Calculated properties

Crystal	Symmetry	Functional	Result
Ni2Ge	#2	r2SCAN meta-GGA	free-carrier plasma energy without interband screening 4.30 eV; smallest principal Drude plasma energy ħω_p 3.21 eV; lowest volume plasmon energy Ep 19.22 eV; plasmonic figure of merit −ε′/ε″ at 633 nm 0.19; total solar absorptance of an opaque surface 41 %; visible light transmission (VLT) through a 10 nm film 29 %
La2IrGa3	Fmmm	r2SCAN meta-GGA	free-carrier plasma energy without interband screening 2.70 eV; smallest principal Drude plasma energy ħω_p 2.13 eV; lowest volume plasmon energy Ep 12.95 eV; plasmonic figure of merit −ε′/ε″ at 633 nm 0.26; total solar absorptance of an opaque surface 43 %; visible light transmission (VLT) through a 10 nm film 39 %
IrLaGeN	#129	r2SCAN meta-GGA	free-carrier plasma energy without interband screening 3.44 eV; smallest principal Drude plasma energy ħω_p 3.33 eV; lowest volume plasmon energy Ep 0.94 eV; interband transition threshold 1.25 eV; photon-energy span of the clear window above the plasmon 0.31 eV; total solar absorptance of an opaque surface 64 %
Pd4SrBaGe2	#187	r2SCAN meta-GGA	free-carrier plasma energy without interband screening 5.84 eV; smallest principal Drude plasma energy ħω_p 0.98 eV; lowest volume plasmon energy Ep 10.39 eV; plasmonic figure of merit −ε′/ε″ at 633 nm 0.39; total solar absorptance of an opaque surface 39 %; visible light transmission (VLT) through a 10 nm film 48 %
SnY6Ge2Se3	#12	r2SCAN+rVV10	free-carrier plasma energy without interband screening 2.07 eV; smallest principal Drude plasma energy ħω_p 1.91 eV; lowest volume plasmon energy Ep 15.43 eV; total solar absorptance of an opaque surface 60 %; visible light transmission (VLT) through a 10 nm film 41 %; width of the hyperbolic region 0.00 eV
Ga3ZnAg4Ba2	#115	r2SCAN meta-GGA	free-carrier plasma energy without interband screening 4.15 eV; smallest principal Drude plasma energy ħω_p 3.75 eV; lowest volume plasmon energy Ep 10.30 eV; plasmonic figure of merit −ε′/ε″ at 633 nm 0.72; total solar absorptance of an opaque surface 32 %; visible light transmission (VLT) through a 10 nm film 29 %
InIr2Si2	#139	r2SCAN meta-GGA	free-carrier plasma energy without interband screening 5.36 eV; smallest principal Drude plasma energy ħω_p 3.48 eV; lowest volume plasmon energy Ep 18.89 eV; total solar absorptance of an opaque surface 43 %; visible light transmission (VLT) through a 10 nm film 37 %; width of the hyperbolic region 0.00 eV
Mg12La	#139	r2SCAN meta-GGA	free-carrier plasma energy without interband screening 4.16 eV; smallest principal Drude plasma energy ħω_p 3.40 eV; lowest volume plasmon energy Ep 10.71 eV; plasmonic figure of merit −ε′/ε″ at 633 nm 1.3; total solar absorptance of an opaque surface 23 %; visible light transmission (VLT) through a 10 nm film 22 %
Sn2ScCa	#38	r2SCAN meta-GGA	free-carrier plasma energy without interband screening 3.30 eV; smallest principal Drude plasma energy ħω_p 2.08 eV; lowest volume plasmon energy Ep 13.15 eV; total solar absorptance of an opaque surface 52 %; visible light transmission (VLT) through a 10 nm film 25 %; width of the hyperbolic region 0.00 eV
hP16-WB3	-	r2SCAN meta-GGA	free-carrier plasma energy without interband screening 2.94 eV; smallest principal Drude plasma energy ħω_p 2.57 eV; total solar absorptance of an opaque surface 52 %; visible light transmission (VLT) through a 10 nm film 28 %; width of the hyperbolic region 0.04 eV; avg. Im ε_inter for λ from 800 to 2500 nm 15
In5Cu2Sr	#71	r2SCAN meta-GGA	free-carrier plasma energy without interband screening 4.99 eV; smallest principal Drude plasma energy ħω_p 4.33 eV; lowest volume plasmon energy Ep 11.46 eV; plasmonic figure of merit −ε′/ε″ at 633 nm 0.64; total solar absorptance of an opaque surface 30 %; visible light transmission (VLT) through a 10 nm film 16 %
MgRh2Bi4	R-3m	r2SCAN+rVV10	free-carrier plasma energy without interband screening 4.25 eV; smallest principal Drude plasma energy ħω_p 3.13 eV; lowest volume plasmon energy Ep 15.47 eV; plasmonic figure of merit −ε′/ε″ at 633 nm 0.34; total solar absorptance of an opaque surface 38 %; visible light transmission (VLT) through a 10 nm film 25 %
AuPtSr2	#123	r2SCAN meta-GGA	free-carrier plasma energy without interband screening 4.98 eV; smallest principal Drude plasma energy ħω_p 4.86 eV; lowest volume plasmon energy Ep 10.14 eV; total solar absorptance of an opaque surface 46 %; visible light transmission (VLT) through a 10 nm film 33 %; width of the hyperbolic region 0.00 eV
NiPS	P213	r2SCAN meta-GGA	free-carrier plasma energy without interband screening 2.89 eV; lowest volume plasmon energy Ep 22.16 eV; total solar absorptance of an opaque surface 52 %; visible light transmission (VLT) through a 10 nm film 29 %; avg. Im ε_inter for λ from 800 to 2500 nm 27
Hf6RhTe2	P-62m	r2SCAN meta-GGA	free-carrier plasma energy without interband screening 3.48 eV; smallest principal Drude plasma energy ħω_p 1.62 eV; lowest volume plasmon energy Ep 18.47 eV; plasmonic figure of merit −ε′/ε″ at 633 nm 0.06; total solar absorptance of an opaque surface 43 %; visible light transmission (VLT) through a 10 nm film 22 %
AlGaAu2Ca	#119	r2SCAN meta-GGA	free-carrier plasma energy without interband screening 6.34 eV; smallest principal Drude plasma energy ħω_p 5.45 eV; lowest volume plasmon energy Ep 12.10 eV; plasmonic figure of merit −ε′/ε″ at 633 nm 0.91; total solar absorptance of an opaque surface 28 %; visible light transmission (VLT) through a 10 nm film 29 %
Co2BaAsP	#107	r2SCAN meta-GGA	free-carrier plasma energy without interband screening 4.01 eV; smallest principal Drude plasma energy ħω_p 2.37 eV; lowest volume plasmon energy Ep 12.82 eV; total solar absorptance of an opaque surface 52 %; visible light transmission (VLT) through a 10 nm film 41 %; width of the hyperbolic region 0.00 eV
Ta5GeSi2	I4/mcm	r2SCAN meta-GGA	free-carrier plasma energy without interband screening 4.05 eV; smallest principal Drude plasma energy ħω_p 3.99 eV; lowest volume plasmon energy Ep 20.95 eV; total solar absorptance of an opaque surface 43 %; visible light transmission (VLT) through a 10 nm film 25 %; width of the hyperbolic region 0.00 eV
Zn6AuPt	#12	r2SCAN meta-GGA	free-carrier plasma energy without interband screening 7.24 eV; smallest principal Drude plasma energy ħω_p 6.69 eV; lowest volume plasmon energy Ep 12.14 eV; plasmonic figure of merit −ε′/ε″ at 633 nm 0.92; total solar absorptance of an opaque surface 26 %; visible light transmission (VLT) through a 10 nm film 22 %
NbMnGaC	P-3m1	r2SCAN meta-GGA	free-carrier plasma energy without interband screening 3.66 eV; smallest principal Drude plasma energy ħω_p 2.14 eV; lowest volume plasmon energy Ep 19.83 eV; total solar absorptance of an opaque surface 46 %; visible light transmission (VLT) through a 10 nm film 21 %; width of the hyperbolic region 0.03 eV
YScPtAg	P4mm	r2SCAN meta-GGA	free-carrier plasma energy without interband screening 5.56 eV; smallest principal Drude plasma energy ħω_p 5.13 eV; lowest volume plasmon energy Ep 11.86 eV; plasmonic figure of merit −ε′/ε″ at 633 nm 0.55; total solar absorptance of an opaque surface 40 %; visible light transmission (VLT) through a 10 nm film 50 %
GaAu2La	#194	r2SCAN meta-GGA	free-carrier plasma energy without interband screening 4.83 eV; smallest principal Drude plasma energy ħω_p 3.48 eV; lowest volume plasmon energy Ep 12.45 eV; plasmonic figure of merit −ε′/ε″ at 633 nm 0.24; total solar absorptance of an opaque surface 39 %; visible light transmission (VLT) through a 10 nm film 40 %
La6CoIrIn2	I4/mmm	r2SCAN meta-GGA	free-carrier plasma energy without interband screening 3.13 eV; smallest principal Drude plasma energy ħω_p 2.73 eV; lowest volume plasmon energy Ep 10.82 eV; plasmonic figure of merit −ε′/ε″ at 633 nm 0.09; total solar absorptance of an opaque surface 42 %; visible light transmission (VLT) through a 10 nm film 27 %
PdMg11Sr	#12	r2SCAN meta-GGA	free-carrier plasma energy without interband screening 4.90 eV; smallest principal Drude plasma energy ħω_p 4.65 eV; lowest volume plasmon energy Ep 10.72 eV; plasmonic figure of merit −ε′/ε″ at 633 nm 1.4; total solar absorptance of an opaque surface 20 %; visible light transmission (VLT) through a 10 nm film 27 %